{"formula": "fourth first-order saddle point for rupture of the Si-Ge bond of the Si(OH)F2-GeH3 cluster (a model of SiGe) by F⁻ in aqueous solution", "case": "3 further explicit waters, etchant at 1 mol/L, associative path; at this point: H transfer", "xc": "ωB97M-V/SMD//B3LYP-D4", "intrinsic atomic orbital (IAO) charge on the Si center [e]": 2.05, "IAO partial charge of the leaving germanium atom [e]": -0.21}
{"formula": "second transition state in the aqueous cleavage of the Si-Si bond of Si(OH)-Si at a corner of a ten-atom cage cut from silicon and capped with H, as on a (111) face (a cluster model of silicon) by HF with H3O⁺", "case": "3 further explicit waters, etchant at 1 mol/L, its parts already together, associative path; at this point: Si-Si breaks and 3 H transfers", "xc": "ωB97M-V/SMD//B3LYP-D4", "intrinsic atomic orbital (IAO) charge on the Si center [e]": 1.13, "IAO partial charge of the leaving silicon atom [e]": -0.27}
{"formula": "second intermediate in the aqueous cleavage of the Si-P bond of SiH2(OH)-PH2 (a cluster model of phosphorus-doped silicon) by water (helped by NH3)", "case": "3 further explicit waters, etchant at 1 mol/L, associative path; at this point: with the bond broken and a new group on the center", "xc": "ωB97M-V/SMD//B3LYP-D4", "intrinsic atomic orbital (IAO) charge on the Si center [e]": 1.36, "IAO partial charge of the leaving phosphorus atom [e]": -0.64}
{"formula": "second reaction intermediate of Si-Ge bond breaking in the wet etching of SiGe by aqueous OH⁻ (cluster model SiH2(GeH3)-GeH3)", "case": "1 further explicit water, etchant at 1 mol/L, associative path; at this point: with the bond broken and a new group on the center", "xc": "ωB97M-V/SMD//B3LYP-D4", "intrinsic atomic orbital (IAO) charge on the Si center [e]": 0.90, "IAO partial charge of the leaving germanium atom [e]": -0.41, "Si–O Wiberg index for the newly created bond": 0.77}
{"formula": "second intermediate in the aqueous cleavage of the Si-Si bond of Si(OH)3-Si(OH)3 (a cluster model of silicon) by F⁻", "case": "3 further explicit waters, etchant at 1 mol/L, associative path; at this point: with the bond broken and a new group on the center", "xc": "ωB97M-V/SMD//B3LYP-D4", "intrinsic atomic orbital (IAO) charge on the Si center [e]": 1.98, "IAO partial charge of the leaving silicon atom [e]": 0.81, "Si–F Wiberg index for the newly created bond": 0.61}
{"formula": "fourth transition state in the aqueous cleavage of the Si-Si bond of SiF2-Si on an edge of a ten-atom cage cut from silicon and capped with H, as on a (100) face (a cluster model of silicon) by water (helped by NH3)", "case": "3 further explicit waters, etchant at 1 mol/L, associative path; at this point: H transfer", "xc": "ωB97M-V/SMD//B3LYP-D4", "intrinsic atomic orbital (IAO) charge on the Si center [e]": 1.65, "IAO partial charge of the leaving silicon atom [e]": -0.25}
{"formula": "fourth transition state in the aqueous cleavage of the Si-Si bond of SiF3-SiF3 (a cluster model of silicon) by water", "case": "3 further explicit waters, in pure water, associative path; at this point: H transfer", "xc": "ωB97M-V/SMD//B3LYP-D4", "intrinsic atomic orbital (IAO) charge on the Si center [e]": 2.14, "IAO partial charge of the leaving silicon atom [e]": 1.32}
{"formula": "third transition state in the aqueous cleavage of the Si-Si bond of SiH3-SiH3 (a cluster model of silicon) by OH⁻", "case": "6 further explicit waters, etchant at 1 mol/L, associative path; at this point: H transfer", "xc": "ωB97M-V/SMD//B3LYP-D4", "intrinsic atomic orbital (IAO) charge on the Si center [e]": 1.01, "IAO partial charge of the leaving silicon atom [e]": -0.05}
{"formula": "the third transition state in the aqueous cleavage of the Si-Ge bond of Si(GeH3)3-GeH3 (a cluster model of SiGe) by water (helped by NH3)", "case": "3 further explicit waters, etchant at 1 mol/L, associative path; at this point: H transfer", "xc": "ωB97M-V/SMD//B3LYP-D4", "intrinsic atomic orbital (IAO) charge on the Si center [e]": 0.63, "IAO partial charge of the leaving germanium atom [e]": -0.12}
{"formula": "third transition state in the aqueous cleavage of the Si-H bond of SiH(CH3)2-H (a cluster model of hydrogen-rich SiC or SiCO) by OH⁻", "case": "3 further explicit waters, etchant at 1 mol/L, associative path; at this point: H transfer", "xc": "ωB97M-V/SMD//B3LYP-D4", "intrinsic atomic orbital (IAO) charge on the Si center [e]": 1.40, "IAO partial charge of the leaving hydrogen atom [e]": -0.51}
{"formula": "fourth transition state in the aqueous cleavage of the Si-Si bond of SiH2F-SiH3 (a cluster model of silicon) by NH2O⁻", "case": "3 further explicit waters, etchant at 1 mol/L, associative path; at this point: H transfer", "xc": "ωB97M-V/SMD//B3LYP-D4", "intrinsic atomic orbital (IAO) charge on the Si center [e]": 1.38, "IAO partial charge of the leaving silicon atom [e]": -0.06}
{"formula": "TS3 for H2O-mediated Si-Ge bond rupture in SiH2(GeH3)-GeH3, a cluster representing SiGe, in aqueous solution", "case": "6 further explicit waters, in pure water, associative path; at this point: 2 H transfers", "xc": "ωB97M-V/SMD//B3LYP-D4", "intrinsic atomic orbital (IAO) charge on the Si center [e]": 0.87, "IAO partial charge of the leaving germanium atom [e]": -0.15}